Crystal & System & Theory & Remark & Isotropic hyperfine interaction with the ²⁹Si nucleus [MHz] & ²⁹Si anisotropic hyperfine parameter b (with A∥ = a + 2b) [MHz] \\
\hline
Si-I & (Ge$_{\mathrm{Si}}$–H$_{\mathrm{i}}$) defect complex, charge 0, spin 1/2, about C3v symmetry, nucleus: Si with 4 Si at 2.35 to 2.36 Å, 5.75 Å from the atom with the most spin, mean of 3 alike & HSE & this charge is never the stable one; probably depends on the cell's size; the isotropic part lacks core polarization & -8.58 & -0.24 \\